Calculated properties

* MnNiTe2O8 in P-3m1: MS2 largest spin moment on one atom 2.664 μB
* F6 Fe1 Ge2 in P1̄, triclinic, biaxially strained by -2% in the (001) plane: optPBE-vdW largest spin moment on one atom 3.646 μB
* NiTa₂Cl₁₂ (nickel tantalum chloride) in P1̄, triclinic, -3.6% strain applied along the [100] axis: r²SCAN+rVV10 largest spin moment on one atom 1.602 μB, energy relative to the unstrained cell 4.659 meV/atom, uniaxial stress, positive in tension -1.817 GPa
* VSe₂ (vanadium selenide) in P3̄m1, trigonal, opposite spins on successive (101̄0) layers: HSE06+D3(BJ) largest spin moment on one atom 1.261 μB
* Ba3 Mn2 O3 S4 in P6₃, hexagonal, fixed Ba₃V₂O₃S₄ cell: HSE06 largest spin moment on one atom 4.107 μB
* Hf2 O5 Pr2 S2 in I4/mmm, tetragonal, fixed Pr₂Ti₂O₅S₂ cell: HSE06 largest spin moment on one atom 1.897 μB
* C1 Ho2 N2 O2 in P3̄m1, trigonal, 20 GPa: CAM-B3LYP largest spin moment on one atom 3.917 μB
* Cr1 Ge1 O4 in P4̄2₁m, tetragonal, fixed MoGeO₄ cell: HSE06 largest spin moment on one atom 2.217 μB
* NaFeH₃ (sodium iron hydride) in P6₃/mmc, hexagonal, udud magnetic order: PBEsol largest spin moment on one atom 0.000 μB
* CrMn₂I₆ (chromium manganese iodide) in C2/m, monoclinic, biaxially strained by +0.5% in the (001) plane: r²SCAN+rVV10 largest spin moment on one atom 4.483 μB, energy relative to the unstrained cell 0.316 meV/atom, mean in-plane stress, positive in tension 0.321 GPa
* Ca₂OsBiO₆ (calcium osmium bismuth oxide) in R3̄, rhombohedral, biaxially strained by -1% in the (0001) plane: LMBJ largest spin moment on one atom 2.445 μB
* Ge3 Mn1 S1 Se3 in Cm, monoclinic: TPSSh (remark: not the ground state) largest spin moment on one atom 4.370 μB
* MnI₃ (manganese iodide) in P6₃/mcm, hexagonal, parallel spin configuration: rev-vdW-DF2 largest spin moment on one atom 3.705 μB
* Cs₃ErV₂O₈ (cesium erbium vanadium oxide) in P3̄m1, trigonal: HSE06 largest spin moment on one atom 2.959 μB
* Mo1 Nb2 Se16 V4 W1 in Amm2, orthorhombic: rVV10 largest spin moment on one atom 0.981 μB
* F6 Ge1 K2 Mn1 in R3̄, rhombohedral, biaxially strained by +1% in the (0001) plane: WC largest spin moment on one atom 4.562 μB
* Cr3AgSe8 in C2/m: HSE06 largest spin moment on one atom 3.144 μB
* Li₂InNiF₈ (lithium indium nickel fluoride) in Cmmm, orthorhombic, 3 GPa: HSE06 largest spin moment on one atom 0.896 μB
* Hg1 Mn4 S4 Te1 in Cm, monoclinic: r2SCAN largest spin moment on one atom 4.473 μB
* Sr₂MnO₃ (strontium manganese oxide) in C2/c, monoclinic, biaxially strained by -2% in the (001) plane: PBEsol (remark: not the ground state) largest spin moment on one atom 4.079 μB, energy relative to the unstrained cell 5.986 meV/atom, mean in-plane stress, positive in tension -3.049 GPa
* beta-O in R-3m: r²SCAN+D3(BJ)+SOC largest spin moment on one atom 0.835 μB, largest orbital moment on one atom, in size 0.000 μB
* Pb2MnWO6 in C2/m, spins parallel: LDA+U largest spin moment on one atom 4.120 μB
* NaMoIn₂F₆ (sodium molybdenum indium fluoride) in Fm3̄m, cubic: LDA largest spin moment on one atom 1.635 μB
* Lu₄Sc₂RhO₁₂ (lutetium scandium rhodium oxide) in P1, triclinic: HSE12s largest spin moment on one atom 1.551 μB